We ran r2SCAN+rVV10 on the band of the O-H stretch of hydrogen-bonded OH bonded to Si (one mode per cell) at the reacting site after the step O-H* + Hf(MeCp)2Me(OMe) → O-Hf(MeCp)Me(OMe)* + MeCpH on α-cristobalite SiO2(101) with 4.9 single silanols per nm² (1.6 nm² cell) (remark: such values missed their lab check in r2SCAN+rVV10; the product may have lower forms) and found that its harmonic vibrational frequency is 3255 1/cm and its ω_harm (D in place of H) is 2378 1/cm.
We ran rev-vdW-DF2 on interstitial O in the Rh(100) subsurface (the most weakly bound atom of an adsorbed layer of 5.2 O atoms/nm² (3 per cell), with the others left on the surface, most stable site 2.15 to 4.3 Å deep) (remark: metastable, as a structure with another adatom moved lies lower) and found that its frequency ν of the softest of the three localized O modes with the host held fixed is 296 1/cm, its O local vibrational mode (LVM) frequency, middle of three, host frozen is 298 1/cm and its ν_max(O) (highest of 3 modes, fixed host) is 543 1/cm.
We ran RPBE + harmonic transition-state theory on rescaled r2SCAN geometries and vibrations on I(i) migration in Al (aluminum) in Fm-3m, #225 (at rest I takes a site of Al and pushes that atom out, under 1 bar of I2, as if the solution stayed dilute and no compound formed) (remark: not checked against measurements; the small cell strains the interstitial, raising its energy; the small cell strains the saddle, raising its energy; one saddle of the network is mostly a move of host atoms, with an assumed prefactor; a lower path may have been missed; reaching this path from the most stable site may cost more) and found that its log₁₀ of the permeability Φ (atoms m⁻¹ s⁻¹) at 100 °C is -73.1, its log₁₀ of the permeability Φ (atoms m⁻¹ s⁻¹) at 400 °C is -32.8 and its log₁₀ of the permeability Φ (atoms m⁻¹ s⁻¹) at 800 °C is -14.1.
We ran rev-vdW-DF2 on a SiH2F surface species on NiSi(010) with Ni and Si in the outermost layer (axis lengths b < a < c) (remark: a bond is so stretched that an adsorbate may be little more than its pieces; some starts fell apart, so it may be short-lived) and found that its q_ads (Bader) is -0.51 e, its ΔΦ (after minus before adsorption) at one adsorbate per 1.16 nm² is 0.12 eV and its highest harmonic wavenumber of the adsorbate is 1478 1/cm.
When the reaction MoO(OH)Cl2* → MoO2Cl2* + H* on Mo/Si-terminated tetragonal MoSi2(110) is calculated with optB88-vdW//rev-vdW-DF2 (remark: this method puts whole depositions too far uphill), the surface reaction energy ΔE, each adsorbate in its own cell is -0.11 eV.
When a bilayer of H-MoSTe (S-Mo-Te from the bottom) in AbA BaB stacking (sites lettered from the bottom, anions in capitals) is calculated with rev-vdW-DF2 (remark: not checked against measurements; rough, as the gap is nearly or fully closed), the dipole potential step (upper vacuum relative to lower vacuum) is 2552.0 mV, the rigid-layer shear mode frequency is 18.5 1/cm and the interlayer breathing frequency ωLB in the rigid-layer model is 31.9 1/cm.
When an In atom (with a share of the trapped electrons; neighbours O at 2.13, 2.17 and 2.25 Å; nearest metal In at 2.95 Å; 1.88 Å from the defect) at an O vacancy with one H 3.5 Å away (charge -1; as H on metal; the missing O was bonded to 3 In and 1 Zn; the metals nearest to the vacant site are In at 1.9 Å, In at 2.2 Å, In at 2.2 Å, In at 2.4 Å and Zn at 2.9 Å) in amorphous In-Ga-Zn-O (In:Ga:Zn = 4:2:3) is calculated with r2SCAN (remark: a learned potential made the glass; it may ionize in a larger cell; metals trap two of the electrons, and in HSE06 such forms are almost never as stable as charge +1), the ns(defect) − ns(no defect) within the same atom's sphere is 0.18.
We ran rev-vdW-DF2 on solid V(C11H21Si2)2 (C11H21Si2 has SMILES C[Si](C)(C)c1cc[c-]([Si](C)(C)C)c1) (molecular crystal, space group C2/c, 2 formula units per primitive cell) (remark: this method missed its lab check on differences between like compounds; melting and decomposition are ignored; this method overstates metal-organics' vapor pressures, on average over tenfold; this functional's sublimation energies depend on the pseudopotentials) and found that its log₁₀(P_sat/Pa) at 25 °C is -5.1, its log₁₀(P_sat/Pa) at 100 °C is -0.4, its log₁₀(P_sat/Pa) at 150 °C is 1.8, its log₁₀(P_sat/Pa) at 200 °C is 3.5 and its sublimation temperature at 1 Torr vapor pressure is 432 K.